Computed values

* low-density a-InGaZnO4 model with ρ = 4.75 g·cm⁻³, In atom (bonded to 5 O; 3.51 Å from the defect) at interstitial H (charge -1; as a hydroxyl; nearest metals In at 2.6 Å, Zn at 2.7 Å, In at 2.7 Å, Ga at 3.0 Å and Ga at 3.1 Å): LAK on r²SCAN geometries (remark: such values missed their lab check, which had only other elements; a learned potential made the glass; metals trap two of the electrons, and in HSE06 such forms are almost never as stable as charge +1) quadrupole coupling C_Q of ¹¹⁵In 93 MHz